PET-OMat-S+D3(BJ) (machine-learned potential) gives a sheet of InGaSe2 (-1% uniaxial strain along a shortest lattice vector) a lowest zone-center optical phonon frequency (negative if imaginary) of 41.38 1/cm.

r2SCAN meta-GGA gives GeSi13 (R3) a mean atomic volume of 20 Å^3/atom.

MACE-MPA-0 (machine-learned potential) predicts that the hafnium scandium nitride HfSc3N4 (Pm-3m) (+3% uniaxial strain along [001]) has an energy difference ΔE with respect to the unstrained lattice of 11.36 meV atom⁻¹ and a uniaxial stress (tension positive) of 10.12 GPa.

r2SCAN+rVV10 gives BN (Fmm2) (-2.4% uniaxial strain along [100]) a theoretical energy gap of 3.8 eV. In the lab, unstrained BN (hexagonal, P63/mmc) shows a band gap of 5.9 eV.